An O atom (bonded to 1 Ga and 2 Zn at 1.81 to 1.96 Å) in amorphous Ga-Zn oxide (Ga:Zn = 1:5) (defect-free, quenched sample 2) was studied in r2SCAN with semicore states (remark: such values missed their lab check; a learned potential made the glass), where its quadrupole coupling C_Q of ¹⁷O equals 4.93 MHz.
Within B2GP-PLYP-D3(BJ)//ωB97X-D3(BJ), the appearance of F⁺ from gaseous SnF(NH2)2 under electron impact (co-products: Sn(NH2)2 + 2 e⁻) (remark: not checked against measurements) is found to have a thermochemical threshold energy at 0 K of 20.42 eV.
Within ωB97M-V//r2SCAN+rVV10, the reaction Br* + H* → HBr(g) (recombinative desorption) at two bonded surface atoms (Si-Br and C-H) on 4H-polytype SiC(11-20) otherwise covered by H (1.07 nm² surface cell) (remark: r2SCAN+rVV10 missed its lab check on barriers; the saddle may be that of another motion) is found to have an activation barrier of 3.76 eV, a reverse barrier (from the adsorbed products) of 0.04 eV and an overall barrier (largest rise from any state to a later one, desorption included) of 4.12 eV.
Within DFT-PBEsol, a free-standing [110] NW (diameter 0.74 nm) of platinum (space group Fm-3m, cubic) (8 atoms/cell) (remark: functionals differ widely on its moments; another spin state competes) is found to have a largest atomic magnetic moment of 0.15 μB, a lowest atomic magnetic moment (negative if opposed to the largest) of 0.06 μB and a net sum of the atomic magnetic moments (per 8-atom cell) of 0.77 μB.
hydrogen interstitial near the heterointerface of an amorphous HfO2 film on amorphous InGa3Zn2O8 (host a-InGa3Zn2O8, depth from interface 1: 0.9 Å, bonded neighbors: 1 O at q = +1, 1 O at q = -1) was studied in DFT-HSE06 (remark: one site in one model; a metastable level; the glass itself may hold the carrier; includes a wider rearrangement of the stack; the H stays a proton, with its electrons on the stack's own atoms; this method missed its lab check; includes rebonding), where its vertical level above valence band of amorphous InGa3Zn2O8 (charge -1 to 0) equals 1.49 eV, its relaxation energy after the vertical transition (charge -1 to 0) equals 1.30 eV and its mass-weighted displacement ΔQ between the charge states (0/-1) equals 7.1 amu^½ Å.
wurtzite-type Al0.67Sc0.33N with indium substituted on 12.5% of the cation sites (fully relaxed, single Al26Sc16In6N48 SQS) was studied in r2SCAN+rVV10 (remark: not checked against measurements), where its lattice constant a equals 3.311 Å and its lattice constant c equals 5.095 Å.
an extra Cs atom in fluorosilicate glass (SiOF) with 7% F (Fermi level at mid-gap) was studied in HSE06 on r2SCAN geometries (remark: not checked against measurements; the glass is a bond-switching model), where its most stable charge state equals 1 e.
Within scalar-relativistic r2SCAN, the magnesium–nickel neutral-atom pair in isolation (lowest-energy state found, separate α and β spatial orbitals) is found to have a net number of unpaired spins (0.15 Å apart) of 2, a net number of unpaired spins (0.2 Å apart) of 2, a net number of unpaired spins (0.25 Å apart) of 2, a net number of unpaired spins (0.3 Å apart) of 0.00, a net number of unpaired spins (0.35 Å apart) of 0.00 and a net number of unpaired spins (0.4 Å apart) of 0.00.
layered hexagonal (held flat) GaN with Y on 8.33% of the cation sites (stress-free, one quasi-random Ga44Y4N48 cell) was studied in r2SCAN+rVV10 (remark: not checked against measurements), where its energy relative to the wurtzite phase equals 415.8 meV per formula unit.
Within r2SCAN+rVV10, Cu_3/graphene (not reacted with the substrate) (remark: this method missed its lab check) is found to have an energy of the heaped or upright form less the flat-lying form of -0.55 eV.
The reaction Y* + H(Me2amd)(g) → Y(Me2amd)* + H* (on O) (Me2amd = N,N'-dimethylacetamidinate) at a top Y atom (originally bonded to 5 O) on clean bixbyite Y2O3(111) (1.94 nm² surface cell) was studied in HSE06-D3(BJ)//r2SCAN+rVV10 (remark: not checked against measurements; a state may be metastable), where its reaction energy of the ligand's uptake equals -2.17 eV.
Within DFT-r2SCAN, Mg and Si co-doped wurtzite AlN (8.33% and 8.33% of cation sites, respectively) ((0001) film, -3% biaxial strain, one Al40Mg4Si4N48 SQS, single-domain) (remark: not checked against measurements) is found to have an elastic constant C11 of 449 GPa, an elastic constant C12 of 180 GPa, an elastic constant C13 of 109 GPa, an elastic constant C33 of 446 GPa and an elastic constant C44 of 105 GPa.